TiRh2Al3 (space group Pm, monoclinic) by r2SCAN → mean radius of the first coordination shell around the rhodium site 2.721 Å